We ran HISS on Pb2SnSSe2 (space group P-3m1) (+1% biaxial strain in the (10-10) plane) and found that its computed band gap is 0.39 eV.
When Cd3Sn2Se4Te (space group R3m) (on the lattice of Pb3Sn2Se4Te) is calculated with r2SCAN, the computed band gap is 0.50 eV.
We ran PBEsol+D3+SOC on AsSeBr (space group P3m1) (on the lattice of AsSeCl) and found that its computed band gap is 0.77 eV.
We ran evGW0@r²SCAN on RbKAu$_2$C$_4$ (space group #139) and found that its computed band gap is 3.75 eV.